compound  system  theory  remark  E(parent bulk) − E(monoclinic P21/c bulk) [meV per cation]
antipolar o-Hf₀.₅Zr₀.₅O₂ (201) film (Pbca, freestanding, 5 cation layers thick)  indexed on a 10.0 × 5.2 × 5.1 Å cell, Hf and Zr in alternate planes, bare  PBEsol on r²SCAN+rVV10 geometries  not checked against measurements  40.9
a free-standing (001) film of 6 cation layers cut from polar orthorhombic (Pca21) HfO2  polar axis c, 1×2 cell, with 3 × (OH⁻ added on the positive face and H⁺ added on the negative face) per 52 Å² cell  PBEsol on r²SCAN+rVV10 geometries  not checked against measurements  60.0
slab model of the orthorhombic Pca21 ZrO₂ (001) surface (free-standing, 6 cation layers)  polar axis c, with 2 HF taken up on each face per 27 Å² cell, faces named by its polarization as cut  r²SCAN+rVV10  not checked against measurements  34.8